| compound | symmetry | system | functional | result |
|---|---|---|---|---|
| orthorhombic CoNiGeSi | Pmn2₁ | (010) surface, 15.8-Å-thick slab | GGA-PBEsol | E_vac − EF 4.74 eV |
| trigonal K₂NaCl₃ | P3̄m1 | (112̄0) surface, 8.6-Å-thick slab | HSE06@PBE | calculated E_gap 5.63 eV |
| SnPb2Si3Ge6 | P31m | (10-10) surface, 18.7 Å film | HSEsol | E_vac − EF 4.21 eV |
| rhombohedral GeSb₂SeTe₃ | R3m | isolated sheet, 1 layer thick | HSE | calculated minimum direct band gap 0.723 eV |